{"compound": "anatase TiO₂", "space_group": "I4₁/amd, No. 141", "system": "point defect La(Ti), substituted fraction x = 1/10", "method": "PET-OMat-S (machine-learned potential)", "substitution energy [eV]": 2.0}
{"compound": "orthorhombic In₄NPAs₂", "space_group": "Pmm2, No. 25", "system": "point defect Al(In) (next to 1 N), substituted fraction x = 1/16", "method": "r2SCAN meta-GGA", "substitution energy [eV]": -1.0}
{"compound": "Heusler NbCo₂Al", "system": "point defect Ni(Co), substituted fraction x = 1/16", "method": "BEEF-vdW", "substitution energy [eV]": 0.2}
{"compound": "monoclinic In₂GaAlAs₄ (indium gallium aluminum arsenide)", "space_group": "Pm, No. 6", "system": "point defect O(As) (next to 1 Ga and 3 In), substituted fraction x = 1/16", "method": "r2SCAN+D3(BJ)-ATM", "remark": "doubtful: it includes the strain energy of another functional's geometry", "substitution energy [eV]": -1.2}